Simulation summary

Formula; Case; Functional; Remark; Shortest Ta-Ta distance within the cluster [Å]; Shortest distance to a surface Se atom [Å]; Net Bader charge on the cluster [e]; Net Hirshfeld spin moment on the cluster [μB]; Adhesion energy against the free cluster frozen in this shape (positive if bound) [eV]
a 5-atom Ta cluster on monolayer MoSe2; lowest flat-lying form; r2SCAN+rVV10; the flat form isn't level; 2.50; 2.49; 2.12; 1.8; 6.03